Simulation summary

According to vdW-DF, spinel ZnAl$_{2}$Se$_{4}$ has a heat of formation of -0.86 eV atom⁻¹.
At the r²SCAN+SOC level, Al1 Ir1 Mg1 Rh1(110) surface (F$\bar{4}$3m) (4.3 Å thick film) shows a workfunction of 4.44 eV.
At the DFT-HSE06 level, Ga1 Ni1 Ta1(110) surface (I4mm) (12.1 Å thick film) shows a workfunction of 4.37 eV.
According to r²SCAN+rVV10, Cl6 Ir1 Li2 (R$\bar{3}$) has a mean atomic volume of 20.5 Å³/atom.
According to DFT-HSE06, selenium incorporated on the antimony sublattice (next to 1 Al and 3 Ga) in Al3 As6 Ga5 Sb2 (Pm) (1 out of 4) has a calculated maximum gap around the Fermi energy of 1.134 eV and a calculated gap between the highest occupied and lowest unoccupied levels of 0.000 eV.
At the DFT-HSE06 level, lithium incorporated on the arsenic sublattice in As2 Cd1 (I4$_{1}$22) (1 out of 16) (remark: doubtful: it includes the strain energy of another functional's geometry) shows a ΔE$_{sub}$ of 1.16 eV.
At the DFT-HSE06 level, a neutral missing sodium atom (site 1 of 2) in Cl6 Mo1 Na3 (P$\bar{3}$1c) (40 atoms per supercell) (remark: doubtful) shows a calculated maximum gap around the Fermi energy of 1.036 eV.
According to DFT-r2SCAN, Al1 Ru2 Sc8 (Cm) has a cell parameter a of 8.067 angstrom, a lattice constant b of 14.68 angstrom and a length of lattice vector c of 4.864 angstrom.
At the DFT-PBEsol level, Co1 Nb1 P1(10$\bar{1}$0) surface (P$\bar{6}$2m) (5.2 Å thick film) shows a workfunction of 3.96 eV.
At the optPBE-vdW level, Al2 C3 Th2(010) surface (Pnnm) (11.5 Å thick film) shows a workfunction of 3.33 eV.
At the r²SCAN+D3(BJ)-ATM level, rhenium incorporated on the gallium sublattice in Ga2 Te5 (I4/m) (1 out of 8) (remark: doubtful: it includes the strain energy of another functional's geometry) shows a ΔE$_{sub}$ of 3.51 eV.
At the DFT (LDA) level, P1 Se3 Sn4(100) surface (I4/mmm) (5.8 Å thick film) (remark: doubtful: it includes the strain energy of another functional's geometry) shows a surface energy σ of 0.28 J/m².
According to HSEsol, P substituting for N (site 2 of 3) in Nb6CN5 (P-6m2) (1 in 20) has a N(E) within ~0.4 eV of E$_{F}$ of 0.214 states/eV per atom.
At the DFT-r2SCAN level, a neutral missing copper atom (site 2 of 4) in Ag1 Cu8 In3 (Cm) (vs. pure elements, 36 atoms/cell) shows a defect formation energy of 0.91 eV.
According to WC, neutral interstitial nickel in Ni2 Rh1 Sc4 (R$\bar{3}$m) (vs. pure elements, 28 atoms/cell) (remark: doubtful: it includes the strain energy of another functional's geometry) has a defect formation energy of -1.28 eV.
At the M06-SX level, magnesium incorporated on the aluminum sublattice (site 2 of 4) in Al1 Ga1 P2 (C2) (1 out of 8) (remark: doubtful) shows a net μ$_{spin}$ per cell of 0.258 μB and a largest local magnetic moment (spin contribution) of 0.052 μB.
According to MS-PBEl, S1 Te1 W1 (Amm2) has a calculated energy gap of 0.00 eV.
According to DFT-r2SCAN, WV2O5N (Pc) (far pair) has a closest separation of the N atom pair of 4.944 angstrom.
At the vdW-DF3-opt1 level, RuBC (Amm2) (remark: doubtful: the cell and its end members may not have kept one structure) shows a mixing energy relative to RuB$_{2}$ and RuC$_{2}$ in the Pmmn structure of 63.53 meV/atom.
At the HISS level, Au1 In1 Zr1 (P$\bar{6}$2m) shows a calculated energy gap of 0.00 eV.
According to DFT-HSE06, Hf3Ir3Co3Al2In (Imm2) has a mean atomic volume of 15.5 Å³/atom.
At the vdW-DF-cx level, Al5 Co1 Hf1 (P4/mmm) shows a N(E) within ~0.4 eV of E$_{F}$ of 0.345 states/eV per atom.
At the DFT-HSE06 level, selenium incorporated on the sulfur sublattice (3-fold site) in Cl2 Co1 S2 (C2/m) (1 out of 12) shows a calculated maximum gap around the Fermi energy of 1.407 eV and a calculated gap between the highest occupied and lowest unoccupied levels of 1.407 eV.
At the DFT-PBEsol level, a neutral La vacancy in La2Ni9Si (Cmmm) (36-atom cell) shows a N(E) within ~0.4 eV of E$_{F}$ of 1.143 states/eV per atom.